With PBE, we obtain for Y₂AlN₃ (Immm, No. 71) an incompressibility of 167 GPa.
Calculations on Bi2Sb4Te9 (C2/m) with PET-OMAD-S+D3(BJ) (machine-learned potential) yield an incompressibility of 45 GPa.
With PET-OMAD-S (machine-learned potential), we obtain for TaNbP₂ (Pc, No. 7) an incompressibility of 189 GPa.
Calculations on Ge₇Si₅ (C2, No. 5) with GFN1-xTB (tight binding) yield an incompressibility of 75 GPa.
Calculations on Pd₂Pt₂Cd₈MgZn₃ (Fmm2, No. 42) with PET-OMAD-S (machine-learned potential) yield an incompressibility of 103 GPa.
Calculations on In₂Ga₂AlAs₅ (Cm, No. 8) with MACE-MPA-0 (machine-learned potential) yield an incompressibility of 59 GPa.
Calculations on In4Te3S3 (P1) with SevenNet-0+D3(BJ) (machine-learned potential) yield an incompressibility of 26 GPa.
With SevenNet-0 (machine-learned potential), we obtain for Mn3NiTi2O8 (R-3m) (remark: not the ground state) an incompressibility of 151 GPa.